{"compound": "AcK₂SbTe₄", "space_group": "#10", "method": "hybrid DFT (HSE06)", "computed bandgap [eV]": 1.6}
{"compound": "CsMnP₂O₈", "space_group": "#12", "method": "r²SCAN+U", "average Bader volume per Cs atom [Å3]": 36.3, "average Bader volume per Mn atom [Å3]": 6.5, "average Bader volume per P atom [Å3]": 2.9, "average Bader volume per O atom [Å3]": 15.5}